compound  symmetry  experimental value  method  E_b (lowest direct exciton) [eV]  index of refraction at 589 nm (excitons included)
α-cristobalite GeO2  P41212  GeO2 (phase not stated): refractive index = 2.016 (at 589 nm, cation coordination 6, mean if anisotropic)  G0W0+BSE  0.847  1.726